tetragonal-phase (P4mm) PbZr$_{0.5}$Ti$_{0.5}$O$_3$(001) with SrO-terminated SrIrO$_3$(001) top and bottom contacts shorted together, 17 cation planes thick, ending in (Zr,Ti)O2, ordered alloy, cubic perovskite SrIrO3 strained to fit the film, abrupt single-domain model, at the interface that the polarization points toward by r²SCAN+rVV10 (remark: not checked against measurements) => interlayer spacing between the last cation layer of the film and the first electrode layer 2.04 Å, buckling of the interfacial electrode plane 0.38 Å, QTAIM charge per unit area on the closer half of the electrode -0.49 e/nm², mean Bader charge q$_{Bader}$ of the film's outermost O -1.32 e, maximum height of the film's O atoms above its outermost cation plane -0.25 Å
octafluorocyclobutane adsorbed on bare MgO(100), undissociated, 0.71 molecules/nm² by HSE06-D3//r²SCAN+rVV10 (remark: not checked against measurements) => E$_{slab}$+ads − E$_{slab}$ − E$_{ads}$,free -0.50 eV
amorphous InGaZnO4, O atom (neighbours Ga at 1.85 Å (which has 4 O), Ga at 1.89 Å (4 O), In at 2.15 Å (6 O); 2.51 Å from the defect) at an O vacancy (charge +2; the missing O was bonded to 2 Ga and 1 Zn; nearest metals Zn at 1.6 Å, Ga at 2.3 Å, Ga at 2.3 Å, Ga at 2.6 Å and Ga at 3.2 Å), 1 eV broadening, energy scale calibrated to ZnO's measured peak by r²SCAN with half a core hole (remark: not checked against measurements; a learned potential made the glass) => O K-edge absorption cross section at the 1st of 2 peaks 1.44 Mb, σ$_{abs}$ at O K-edge peak 2 of 2 0.84 Mb
α-cristobalite SiO$_2$(101) at a surface fluorine density of 4.9 nm⁻², reaction Si* + F* + Hacnac(g) → Si(acnac)* + HF(g) (acnac = 4-iminopent-2-en-2-olate) at a top Si atom (originally bonded to 3 O and 1 F), 1.63 nm² surface cell by r²SCAN+rVV10 (remark: not checked against measurements) => energy of reaction for ligand uptake 0.29 eV
Si(001)-2×1 surface without adsorbates, band of the skeletal bend at C bonded to four Si (mixed with the C-Si stretch of SiH3 bonded to C; one mode per cell) at the reacting site after the step SiH4(g) → SiH3* + H* (at the two atoms of one dimer (bare Si and bare C)), cell area 2.4 nm² by DFT (PBEsol) (remark: not checked against measurements; the product may have lower forms) => surface-normal component of the infrared intensity per cell 0.5 km/mol
t-ZrO$_2$:Ba (P42/nmc) with 9.38% Ba on the cation sublattice and 4.69% charge-compensating V_O on the O sublattice, stress-free, Zr$_{29}$Ba$_3$O$_{61}$ SQS supercell, one configuration by r²SCAN+rVV10 (remark: the tetragonal cell is distorted, and is tetragonal only on average) => volume per cation 34.75 Å3
zinc blende silicon carbide, carbon-site barium, +4 charge state, 1 × 10²⁰ defects per cm³, excluding phonon scattering by free carriers by HSE06 (partly with r²SCAN force constants) + T-matrix and Boltzmann transport (remark: the same calculation in r2SCAN missed its lab check on dopants that give free carriers; from a small supercell, whose images affect the defect strongly) => LTC at 300 K with the defect modelled solely by its mass difference ΔM 188 W/(m K)
rutile SnO2 (space group P42/mnm), Fe on Sn's site, charge +1, spin 3/2, about D2h symmetry, nucleus: O with 1 Fe at 1.93 Å and 2 Sn at 2.12 Å, 1.93 Å from the atom with the most spin, mean of 2 alike by r²SCAN on HSE06 geometries (remark: the ground state is unsure) => spin-up minus spin-down electron count in the atom's Voronoi cell 0.013 electrons
P42/nmc-phase HfO$_2$(100) slab between two Si-terminated CoSi$_2$(001) contacts held at the same potential, 8 cation planes thick, clamped to the polar phase's lattice, pseudocubic indices, fourfold axis in the plane along the polar phase's long axis, fluorite-type CoSi2 strained to fit the film, abrupt single-domain model by LDA on r²SCAN+rVV10 geometries (remark: not checked against measurements; the electrode is strained by up to 5.6%; the film's middle turned polar) => excess energy over the otherwise identical capacitor with a polar film 0 meV per formula unit
baddeleyite-type hafnium oxide, boron interstitial, net magnetization 0 μB (q = +3), 1 μB (q = +2), metastable geometry for q = +3 by HISS (remark: one charge is never the lowest (negative U); from an extrapolated curve; such barriers missed their lab check, and real ones can be far lower) => classical activation energy for electron capture at charge +3, from the CC diagram 0.00 eV, ΔE$_b$ for e⁻ capture (Marcus), initial charge state +3 0.01 eV
gas-phase DEA reaction SnF$_3$I + e⁻ → SnF$_3$⁻ + I by PBE0-D3(BJ)//ωB97X-D3(BJ) (remark: not checked against measurements) => thermochemical onset at 0 K -1.56 eV
Ruddlesden-Popper Sr3Ti2O7 with 1 Al for Ti and 1 Nb for Ti in 2 formula units, lowest arrangement found, stress-free, space group Amm2 by r²SCAN+rVV10 (remark: not checked against measurements) => avg. bond distance for Sr 2.689 Å, min. Sr bond length 2.457 Å, effective number of neighbours coordinating strontium 9.8, largest strontium shift from the ideal position 0.07 Å, avg. bond distance for Ti 1.947 Å, min. Ti bond length 1.908 Å